compound, case, theory, remark, core-electron binding energy shift ΔCEBE of In 3d from the In mean in the defect-free film [eV]
amorphous InGaZnO4, "In atom (with a share of the trapped electrons; neighbours O at 2.11, 2.15 and 2.18 Å; nearest metal In at 2.84 Å; 1.31 Å from the defect) at an O vacancy (charge 0; the missing O was bonded to 3 In and 1 Zn; nearest metals In at 1.3 Å, In at 2.1 Å, Zn at 2.2 Å, In at 2.9 Å and Ga at 3.0 Å)", LAK ΔSCF on r2SCAN geometries, not checked against measurements; a learned potential made the glass, 0.00